DFT results

- Ti2CSi(1 0 0) surface [Imm2, orthorhombic], 5.9-Å-thick slab: PBEsol surface energy 2.25 J/m²
- Al2InN3(11-20) surface [P3m1, trigonal], 9.8-Å-thick slab: r2SCAN surface energy 1.71 J/m²
- ordered W0.5Mo0.5(0 1 0) surface [Imma, orthorhombic], 8.9-Å-thick slab: PET-OMat-S (machine-learned potential) surface energy 3.00 J/m²
- zinc-blende AlP [F-43m], (110) surface, 11.6 Å film: PBEsol+D3(BJ) (remark: doubtful: it includes the strain energy of another functional's geometry) surface energy 1.28 J/m²
- ScNbSiGe [Pmc21], (010) surface, 10.4 Å film: PBEsol surface energy 2.36 J/m²
- ReW2(0 0 1) surface [Fmmm, orthorhombic], 6.6-Å-thick slab: PBE (remark: doubtful: it includes the strain energy of another functional's geometry) surface energy 3.31 J/m²
- SnO2 [P3121], (0001) surface, 8.3 Å film: LDA surface energy 0.86 J/m²
- AgMo2KC2(11-20) surface [P-6m2, hexagonal], 7.8-Å-thick slab: PBEsol surface energy 1.18 J/m²
- Nb2V2CN3 [Cm], (010) surface, 6.1 Å film: PBE surface energy 2.20 J/m²
- ordered KCl0.5Br0.5(11-20) surface [R-3m, rhombohedral], 9.0-Å-thick slab: PBE (remark: doubtful: it includes the strain energy of another functional's geometry) surface energy 0.24 J/m²
- AuLa(1 1 0) surface [Pm-3m, cubic], 21.0-Å-thick slab: PET-MAD-S 1.6 (machine-learned potential) surface energy 0.77 J/m²
- ordered In0.5Sc0.5N(0 1 0) surface [Pna2_1, orthorhombic], 7.0-Å-thick slab: RPBE (remark: doubtful: it includes the strain energy of another functional's geometry) surface energy 1.32 J/m²
- NiCo2Mo2(1 1 0) surface [I4/mmm, tetragonal], 7.4-Å-thick slab: PBEsol surface energy 2.99 J/m²
- LaB6 [Pm-3m], (111) surface, 11.9 Å film: PW91 (remark: doubtful: it includes the strain energy of another functional's geometry) surface energy 1.53 J/m²
- NbTiSi2(1 0 0) surface [Immm, orthorhombic], 5.4-Å-thick slab: PBEsol (remark: doubtful: it includes the strain energy of another functional's geometry) surface energy 2.27 J/m²
- Ti2CN(11-20) surface [R-3m, rhombohedral], 8.9-Å-thick slab: PET-OMAD-S (machine-learned potential) surface energy 3.52 J/m²
- magnesium metasilicate(1 0 0) surface [C2/m, monoclinic], 20.7-Å-thick slab: PBEsol surface energy 1.13 J/m²
- Li4Mg [C2/m], (100) surface, 20.5 Å film: WC (remark: doubtful: it includes the strain energy of another functional's geometry) surface energy 0.58 J/m²
- ZnO [F-43m], (110) surface, 9.7 Å film: Tersoff (force field) surface energy 0.65 J/m²
- wurtzite cadmium selenide(10-10) surface [P6_3mc, hexagonal], 11.2-Å-thick slab: PBEsol surface energy 0.30 J/m²
- NaBi [P4/mmm], (110) surface, 4.8 Å film: PET-OMAD-S (machine-learned potential) surface energy 0.27 J/m²
- TaMgN2(1 1 0) surface [P4/mmm, tetragonal], 10.9-Å-thick slab: LDA (remark: doubtful: it includes the strain energy of another functional's geometry) surface energy 1.55 J/m²
- IrRu2(1 0 0) surface [Immm, orthorhombic], 9.5-Å-thick slab: MACE-MPA-0 (machine-learned potential) surface energy 2.97 J/m²
- TiKS2(11-20) surface [R-3m, rhombohedral], 7.3-Å-thick slab: SevenNet-l3i5 (machine-learned potential) surface energy 0.26 J/m²
- hexagonal cadmium telluride(10-10) surface, 4.0-Å-thick slab: LDA (remark: doubtful: it includes the strain energy of another functional's geometry) surface energy 0.30 J/m²
- gallium phosphide(1 1 0) surface, 5.8-Å-thick slab: PBE surface energy 0.79 J/m² [experimental value: surface energy 0.94 J/m² ((110) face, fracture energy, fracture experiments)]
- Ta2O5 [Cmmm], (010) surface, 19.7 Å film: AM05 surface energy 0.71 J/m²
- Cu3Al [Pmmn], (100) surface, 6.4 Å film: EAM (force field) surface energy 1.20 J/m²
- MnCuKS2(1 0 0) surface [I-4m2, tetragonal], 3.9-Å-thick slab: MACE-MPA-0 (machine-learned potential) surface energy 0.34 J/m²
- chalcopyrite silver thiogallate(1 1 0) surface, 6.0-Å-thick slab: PBE+D3(BJ) (remark: doubtful: it includes the strain energy of another functional's geometry) surface energy 0.62 J/m²
- Ag3Au(0 0 1) surface [C2/m, monoclinic], 9.8-Å-thick slab: LDA surface energy 1.33 J/m²
- SnMgAs2(11-20) surface [R3m, rhombohedral], 4.3-Å-thick slab: r2SCAN (remark: doubtful: it includes the strain energy of another functional's geometry) surface energy 0.48 J/m²